Calculated properties

* CdGaAlSSe$_3$ in P1: TM (remark: doubtful: the cell isn't fully relaxed) direction-averaged hole mass m$_h$ (harmonic mean) 0.473 m₀
* PbGeTeO6 in P312: SevenNet-0 (machine-learned potential) volume per atom 14 Å3/atom